With r2SCAN with spin–orbit coupling, we obtain for electrons in Sr2ScGaS5 (Cmc21) an absolute Seebeck coefficient S(T = 300 K) at doping level N = 1e+18 cm⁻³ of -473 μV/K, an absolute Seebeck coefficient S(T = 300 K) at doping level N = 1e+19 cm⁻³ of -279 μV/K, an absolute Seebeck coefficient S(T = 300 K) at doping level N = 1e+20 cm⁻³ of -118 μV/K and an absolute Seebeck coefficient S(T = 300 K) at doping level N = 1e+21 cm⁻³ of -29 μV/K.
Calculations on CaYCuTe2S (Cmcm) with r2SCAN meta-GGA yield a highest LO frequency of the IR-active modes of 273 cm^-1.
Calculations on Sr6YGa(BO3)6 (R-3) with r2SCAN meta-GGA yield an optical permittivity ε_opt of 3.06, an ε_ionic of 7.38, an index of refraction (n) of 1.75, a birefringence of 0.020, a reflectivity below the band gap of 0.074 and an electronic part of the polarisability (αel) of 38.0 Å³ per formula unit.
With r2SCAN with spin–orbit coupling, we obtain for n-type carriers in O4PRbSr (Pnma) an absolute Seebeck coefficient S(T = 600 K) at doping level N = 1e+18 cm⁻³ of -481 μV/K, an absolute Seebeck coefficient S(T = 600 K) at doping level N = 1e+19 cm⁻³ of -286 μV/K and an absolute Seebeck coefficient S(T = 600 K) at doping level N = 1e+20 cm⁻³ of -115 μV/K.
Calculations on BaK2Mo2O8 (R-3m) with r2SCAN meta-GGA (remark: has imaginary modes; without LO-TO splitting) yield an ω_max(Γ) of 919 cm^-1.
Calculations on n-type carriers in HfO12Sr4Ti3 (Cmmm) with HSE06 with spin–orbit coupling yield a max. power factor/τ (Seebeck magnitude ≥ 100 μV/K, T = 600 K) of 15 ×10¹⁰ W/(m K² s).
With r2SCAN meta-GGA, we obtain for O2Zr3 (R-3c) a formation energy from the elements of -2.29 eV atom⁻¹.
With r2SCAN meta-GGA, we obtain for Cu2F2SSeSr2 (P4mm) an E_above_hull of 2 meV per atom, a cohesive energy of 4.61 eV atom⁻¹ and a density of 5.36 g/cm³.